Computed values

According to HSE06, a neutral Ir-on-Si antisite in Ir3NiSi2 (P-4m2) (24-atom cell, from the pure elements) (remark: doubtful: it includes the strain energy of another functional's geometry) has a defect formation energy of 4.04 eV.
At the PBEsol+DMFT level, a Zr_Mn center in MnGaGe (P4/nmm) (25% Zr substitution) shows a max. long-lived d moment (PM state) of 3.056 μB and a max. instantaneous d moment of 3.330 μB.
According to WC, CaPb3Ag4Bi4 (Cm) (remark: doubtful: it includes the strain energy of another functional's geometry) has a formation enthalpy of -0.08 eV per atom.
At the HSE12s level, Au5Zn4Ge(101) (P4/mmm) (d_slab = 9.4 Å) shows a calculated band gap E_g of 0.00 eV.
According to PBEsol, an I_Se center (site 3 of 3) in Ba2UCu2Se5 (C2/m) (1/15 substitution) has a cell spin magnetic moment of 7 μB and a maximum local spin moment of 2.078 μB.
At the r2SCAN+D3(BJ) level, a V_Ta× center in HfTaSnS6 (P3m1) (supercell size: 36 atoms) shows a DOS within ~0.4 eV of E_F of 0.190 states/eV per atom.
According to r²SCAN, HfNb2Ge(001) (Cmcm) (d_slab = 8.1 Å) has an average nearest-neighbour interatomic distance of 2.714 angstrom, a slab thickness d between the centres of the outermost atoms of 6.228 angstrom and a closest atom–atom distance of 2.694 angstrom.
At the HSE06 level, KRhSe2 (R-3m) shows a calculated widest band gap in the vicinity of the Fermi level of 1.800 eV and a calculated highest occupied to lowest unoccupied eigenvalue gap of 1.800 eV.
At the r²SCAN level, a Se_S center (site 1 of 2) in CdS (cadmium sulfide) (Pmmn) (1/12 substitution) shows an a-axis lattice constant of 4.203 angstrom, a unit-cell parameter b of 12.92 angstrom, a lattice constant c of 6.211 angstrom, an average distance from the dopant site to its 4 nearest neighbors of 2.617 angstrom and a change in average atomic volume of 1.422 %.
At the r²SCAN level, the (101) surface of Hf5RhSb2 (I4/mcm) (7.3 Å film) shows a surface energy per unit area of 1.61 J/m².
At the r²SCAN level, the (11-20) surface of SrPdP (P63/mmc) (6.1 Å film) shows an average nearest-neighbour interatomic distance of 2.592 angstrom, a slab thickness d between the centres of the outermost atoms of 4.089 angstrom and a closest atom–atom distance of 2.301 angstrom.
At the WC level, a Zn_Ni center in Ni2AuSn4 (R-3m) (1/8 substitution) shows a DOS within ~0.4 eV of E_F of 0.395 states/eV per atom.
At the HSE06 level, MgHgZn2Se2S2 (Cm) shows a θ_D from the mean sound velocity of 246.0 K.
At the r2SCAN+D4 level, Cu3InSe4(100) (I-42m) (d_slab = 14.0 Å) shows a DOS within ~0.2 eV of E_F of 0.626 states/eV per atom.
According to PBEsol+D3(BJ), a V_Cu× center (8-fold site) in AgCu2Al (P4mm) (supercell size: 32 atoms) has a DOS within ~0.4 eV of E_F of 0.284 states/eV per atom.
At the HSE06 level, Ir2Sb2TeS (P21) shows a calculated band gap E_g of 1.48 eV.
At the WC level, an Y_i× center in Y5ZrSb6 (C2/m) (supercell size: 36 atoms) shows a DOS within ~0.4 eV of E_F of 0.434 states/eV per atom.
At the r²SCAN level, a Ga_Cu center in MnPtCu2 (I4/mmm) (10% Ga substitution) shows a DOS within ~0.4 eV of E_F of 0.322 states/eV per atom, a near-E_F spin polarization of -15.46 %, a cell spin magnetic moment of 21.3 μB and a maximum local spin moment of 4.059 μB.
According to r²SCAN, Y substituting for Yb in YbPdPb (P-62m) (1 in 9) (remark: doubtful) has a substitution energy of -0.24 eV.
At the HSE06 level, ZrCoNiSn(110) (F-43m) (d_slab = 11.0 Å) shows an E_vac − E_F of 3.94 eV.
At the LDA level, a H_i× center in CaYPd6 (P-6m2) (supercell size: 24 atoms) shows a DOS within ~0.4 eV of E_F of 0.721 states/eV per atom.
At the r²SCAN level, Y2Hf2N3(010) (C2/m) (d_slab = 8.4 Å) shows a surface energy per unit area of 1.94 J/m².
According to r²SCAN, Zr4BN3 (Pm-3m) has a DOS within ~0.4 eV of E_F of 0.288 states/eV per atom.
At the PET-OMat-S (machine-learned potential) level, Cu3Au-type Ni3In(311) (d_slab = 4.4 Å) shows a surface energy per unit area of 1.45 J/m².